First-principles data

crystal & space group & functional & average Bader volume per La atom [Å³] & average Bader volume per Pd atom [Å³] & average Bader volume per Sn atom [Å³] \\
\hline
LaPd$_5$Sn$_2$ & Immm & r²SCAN & 22.5 & 19.5 & 19.2 \\